* Hf3Ta4NbC8 (space group P2/m), Bi substituting for Ta (site 1 of 3), 1 in 8: LDA (remark: doubtful: it includes the strain energy of another functional's geometry) ΔE_sub 7.8 eV
* Ba3Ru2BiO9 (space group P-3m1), boron on the oxygen site (next to 1 Ru), 1 in 18: WC electronic DOS in a window of about ±0.4 eV centered on the Fermi energy 0.582 states/eV per atom